First-principles data

the reactant complex of the gas-phase insertion MoCl4 + SiH2 → Mo(SiH2Cl)Cl3, triplet / PBE0-D3(BJ)//ωB97X-D3(BJ) (remark: not checked against measurements) / relative enthalpy at 298 K (vs. separated reactants): -114.3 kJ mol⁻¹
an intermediate of the gas-phase ligand exchange GaF3 + BH3 → GaHF2 + BH2F, singlet, with both the old and the new bonds / ωB97M-V//ωB97X-D3(BJ) (remark: not checked against measurements) / relative enthalpy at 298 K (vs. separated reactants): -102.7 kJ mol⁻¹
complex between the products InClF2 and HF of the gas-phase InF3 + HCl protolysis, spin singlet / r2SCAN-D4//ωB97X-D3(BJ) (remark: not checked against measurements) / relative enthalpy at 298 K (vs. separated reactants): -122.1 kJ mol⁻¹
product-side complex on the gas-phase ligand-exchange pathway from Al(CH3)3 + BH3 to AlH(CH3)2 + BH2CH3, spin singlet / PBE0-D3(BJ)//ωB97X-D3(BJ) (remark: not checked against measurements) / relative enthalpy at 298 K (vs. separated reactants): -174.1 kJ mol⁻¹
intermediate of the gas-phase ligand exchange Ir(EtCp)(chd) + AlH3 → IrH(chd) + AlH2(EtCp), singlet, with both the old and the new bonds; chd: 1,3-cyclohexadiene / PW6B95-D3(BJ)//ωB97X-D3(BJ) (remark: not checked against measurements) / relative enthalpy at 298 K (vs. separated reactants): -83.7 kJ mol⁻¹
post-reaction complex of the abstraction ReCl5 + SiH3 → ReCl4 + SiH3Cl in the gas phase, S = 3/2 / ωB97M-V//ωB97X-D3(BJ) (remark: not checked against measurements; strong spin-orbit coupling is left out) / relative enthalpy at 298 K (vs. separated reactants): -257.8 kJ mol⁻¹
prereaction complex for the ligand exchange Si(OCH3)4(g) + AlH3(g) → SiH(OCH3)3(g) + AlH2(CH3O)(g), spin singlet / PW6B95-D3(BJ)//ωB97X-D3(BJ) (remark: not checked against measurements) / relative enthalpy at 298 K (vs. separated reactants): -97.5 kJ mol⁻¹
the product complex of the gas-phase silylation Ir(C2H4)2Cp + SiH4 → Ir(C2H4)2(SiH3) + CpH, singlet / PBE0-D3(BJ)//ωB97X-D3(BJ) (remark: not checked against measurements) / relative enthalpy at 298 K (vs. separated reactants): -32.4 kJ mol⁻¹
product-side complex on the gas-phase ligand-exchange pathway from WCl5 + AlH3 to WHCl4 + AlH2Cl, spin-1/2 state / ωB97M-V//ωB97X-D3(BJ) (ωB97X-V for some structures) (remark: not checked against measurements; strong spin-orbit coupling is left out) / relative enthalpy at 298 K (vs. separated reactants): -238.1 kJ mol⁻¹
the reactant complex of the gas-phase reaction MoO2Cl2 + C6H5OH → MoO2(OC6H5)Cl + HCl, singlet; second reactant: a molecular model of a phenolic hydroxyl; surface modeled: an oxidised carbon mask, or a resist / PBE0-D3(BJ)//ωB97X-D3(BJ) (remark: not checked against measurements) / relative enthalpy at 298 K (vs. separated reactants): -28.5 kJ mol⁻¹
reactant complex (RC) of the protolysis WOF4(g) + N2H4(g) → WO(NH2NH)F3(g) + HF(g), spin singlet / PBE0-D3(BJ)//ωB97X-D3(BJ) (remark: not checked against measurements) / relative enthalpy at 298 K (vs. separated reactants): -105.2 kJ mol⁻¹
intermediate of the gas-phase ligand exchange Mo(CH2CHCH2)Cp(CO)2 + AlCl3 → Mo(CH2CHCH2)Cl(CO)2 + AlCpCl2, singlet state, old and new bonds both present / ωB97M-V//ωB97X-D3(BJ) (remark: not checked against measurements) / relative enthalpy at 298 K (vs. separated reactants): 3.2 kJ mol⁻¹
an intermediate of the gas-phase ligand exchange ZrCl4 + Al(C2H5)3 → Zr(C2H5)Cl3 + Al(C2H5)2Cl, singlet, with both the old and the new bonds / r2SCAN-D4//ωB97X-D3(BJ) (remark: not checked against measurements) / relative enthalpy at 298 K (vs. separated reactants): -82.5 kJ mol⁻¹
the product complex of the gas-phase silylation Ru(EtCp)2 + SiH4 → Ru(EtCp)(SiH3) + EtCpH, singlet; EtCpH: 1-ethylcyclopentadiene / r2SCAN-D4//ωB97X-D3(BJ) (remark: not checked against measurements) / relative enthalpy at 298 K (vs. separated reactants): 33.8 kJ mol⁻¹
entrance-channel complex for gas-phase formation of Ta(SiH2Cl)(CH3)3Cl from Ta(CH3)3Cl2 and SiH2 by insertion, spin singlet / PBE0-D3(BJ)//ωB97X-D3(BJ) (remark: not checked against measurements) / relative enthalpy at 298 K (vs. separated reactants): -83.6 kJ mol⁻¹
intermediate of the gas-phase ligand exchange Rh(MeCp)(chd) + AlH3 → RhH(chd) + AlH2(MeCp), singlet, with both the old and the new bonds; chd: 1,3-cyclohexadiene / PBE0-D3(BJ)//ωB97X-D3(BJ) (remark: not checked against measurements) / relative enthalpy at 298 K (vs. separated reactants): -87.1 kJ mol⁻¹